HSE06-D3(BJ)//r²SCAN+rVV10 run on hydroxylated α-cristobalite SiO2(101) with 4.9 single silanols per nm², etch step (*O)2(*S)SiF + HF(g) + NH3(g) → (*O)(*S)SiF2 + *OH + NH3(g) (HF breaking the Si-O back bond, with NH3 as the proton's relay; S in place of one of the site's O neighbours), 1.63 nm² cell (remark: not checked against measurements) finished: reaction energy (from the separated reactants to the separated products) = 0.14 eV, reaction energy (from the separated reactants to the separated products, at the best site found) = -0.22 eV
DFT-r2SCAN run on amorphous In-Ga-O with In:Ga = 1:1, O atom (bonded to 3 In and 1 Ga; 3.21 Å from the defect) at an O vacancy (charge +2; the missing O was bonded to 1 In and 2 Ga; nearest metals Ga at 1.8 Å, Ga at 2.3 Å, In at 2.5 Å, In at 3.1 Å and In at 3.4 Å) (remark: not checked against measurements; a learned potential made the glass; without the cell's charged background, about 0.2 eV higher per unit of positive charge; with the core hole its sign may differ) finished: initial-state O 1s binding-energy shift (relative to its element's mean in the defect-free film) = 0.05 eV, initial-state O 1s binding-energy shift (relative to the same atom without the defect) = -0.70 eV
DFT-r2SCAN run on amorphous 4:2:3 indium-gallium-zinc oxide, hydroxyl's H at interstitial H (charge +1) (remark: such values missed their lab check, which had only other elements; a learned potential made the glass; some sites aren't minima in HSE06; some sites include a lasting rearrangement of the glass) finished: size of the quadrupole coupling C_Q of ²H (mean over 24 sites) = 0.229 MHz, size of the quadrupole coupling C_Q of ²H (lowest of 24 sites) = 0.135 MHz, size of the quadrupole coupling C_Q of ²H (highest of 24 sites) = 0.300 MHz, scatter (1σ) of the size of the quadrupole coupling C_Q of ²H (over 24 sites) = 0.048 MHz, size of the quadrupole coupling C_Q of ²H (mean over the 4 sites where its O is bonded to 3 In) = 0.254 MHz
r²SCAN on HSE06 geometries run on monoclinic ZrO2, Y_Zr, charge +1, spin 1, about C1 symmetry, nucleus: O with 3 Zr at 2.07 to 2.17 Å, 2.66 Å from the atom with the most spin (remark: a lower, rearranged state exists) finished: quadrupole coupling eQVzz/h of ¹⁷O = 1.02 MHz, net spin on the atom (in its Voronoi cell) = 0.078 electrons
DFT-r2SCAN run on Al3Sc [Pm-3m, cubic], L12 structure, in shear on (110) along [1-10], other stresses relaxed (remark: not checked against measurements) finished: engineering shear strain at the peak stress = 19.2 %
rev-vdW-DF2 run on Ni(CO)3_ads on nickel (111) (remark: some starts fell apart, so it may be short-lived) finished: net Bader charge on the adsorbate = -0.91 e, work function change on adsorption (one adsorbate per 0.85 nm²) = 0.47 eV, highest harmonic wavenumber of the adsorbate = 1583 cm-1
DFT (LDA) run on parallel two-layer stack with SnSe2 (AbC) below and MgBr2 (BcA) above, sites lettered from the bottom, anions in capitals, strained to a common lattice (remark: not checked against measurements) finished: valence band maximum relative to the vacuum above = -5.966 eV, conduction band minimum relative to the vacuum above = -5.307 eV
r²SCAN+rVV10 run on Si(100)-(2×1), with one H on each dimer atom, surface Si atom (bonded to 4 Si, and to Cu of the adsorbate; 1.2 Å below the adsorbate-free surface's top heavy atom) beside the adsorbed product of the step Si-H* + Cu(hfac)2 → Si-Cu(hfac)* + Hhfac, coverage 0.85 per nm² (remark: the product may have lower forms) finished: shortest bond length Si-Si = 2.37 Å, longest bond length Si-Si = 2.43 Å, bond length Si-Cu (to the adsorbate) = 2.33 Å
DFT-PBEsol run on bare molybdenum (110) substrate, band of the S-C stretch of CH2 bonded to C and S (one mode per cell) at the reacting site after the step EtSH → SEt* + H* (EtSH dissociates at a bond to H), 1.1 nm² cell (remark: such values missed their lab check in r2SCAN+rVV10; the product may have lower forms) finished: harmonic wavenumber = 609 cm-1
PBEsol + Landauer transport run on P substituting for Al at the Σ5 (210)[001] symmetric tilt grain boundary in CsCl-type RuAl, 0.84 solute atoms per nm² (remark: the same calculation in r2SCAN missed its lab check on pure metals' clean boundaries; may not be converged) finished: specific resistance added to the clean boundary's = 0.17 fΩ m², specific resistance = 1.87 fΩ m², mean electron reflection probability = 71.4 %, Landauer conductance per area = 0.3828 ×10¹⁵ S/m²
CCSD(T) with measured sublimation enthalpies and rev-vdW-DF2's formation energy of the solid run on reaction Sc(Me-amd)Cp2(g) + 3/2 SiCl4(g) → ScSi(s) + 1/2 SiCl2(g) + 7 C2H2(g) + N2(g) + 5 HCl(g), Me-amd: N,N'-dimethylacetamidinate finished: reaction enthalpy at 298 K = 21.00 eV
transition-state theory on RPBE//r²SCAN+rVV10 run on (110)-oriented rutile TiO2 with a bare surface, ligand transfer O* + COCl2 → O-COCl* + Cl*, which hands Cl to a top Ti atom (originally bonded to 5 O), 1.15 nm² cell (remark: not checked against measurements; sensitive to the slab's thickness) finished: log10 of the rate of crossing the barrier in s⁻¹ (from the gas at 1 Torr, per free site, 150 °C) = -12.6, log10 of the rate of crossing the barrier in s⁻¹ (from the gas at 1 Torr, per free site, 250 °C) = -10.1, log10 of the rate of crossing the barrier in s⁻¹ (from the gas at 1 Torr, per free site, 350 °C) = -8.4
HSE06 on r²SCAN geometries run on amorphous In-Ga-Zn oxide (In:Ga:Zn = 1:1:2), Zn atom (neighbours O at 1.92, 1.94 and 2.07 Å; H at 1.62 Å; nearest metal Zn at 2.73 Å; 1.62 Å from the defect) at an O vacancy holding one H (charge -1; as H on metal; the missing O was bonded to 1 In, 1 Ga and 2 Zn; nearest metals In at 2.0 Å, Zn at 2.0 Å, Zn at 2.1 Å, Ga at 2.2 Å and Zn at 3.4 Å) (remark: such values missed their lab check; a learned potential made the glass; metals trap two of the electrons, and in HSE06 such forms are almost never as stable as charge +1) finished: quadrupole coupling C_Q of ⁶⁷Zn = 18.9 MHz, field-gradient asymmetry η = 0.17
DFT-r2SCAN run on TaAl3 [I4/mmm, tetragonal], D022 structure, under a constant hydrostatic pressure of 4 GPa, in shear on (001) along [010], other stresses relaxed, stress and strain counted from the hydrostatic state finished: strain normal to the plane (at 21% shear strain) = 3.5 %
transition-state theory with Eckart tunneling on ωB97M-V//ωB97X-D3(BJ) run on the gas-phase reaction CH3C(O)OH + SiCl(OSiH3)3 → HCl + Si(OSiH3)3(OC(O)(CH3)), second reactant: a molecular model of a chloride; surface modeled: silica (remark: not checked against measurements) finished: log10 of the reaction probability per collision (100 °C, high-pressure limit) = -16.5, log10 of the reaction probability per collision (200 °C, high-pressure limit) = -14.5, log10 of the reaction probability per collision (300 °C, high-pressure limit) = -13.1, log10 of the reaction probability per collision (400 °C, high-pressure limit) = -12.1
HSE06 on r²SCAN geometries run on amorphous 2:1:2 indium-gallium-zinc oxide, In atom (bonded to 6 O at 2.07 to 2.45 Å), defect-free, quenched sample 7 (remark: such values missed their lab check, which had only other elements; a learned potential made the glass) finished: quadrupole coupling C_Q of ¹¹⁵In = -353 MHz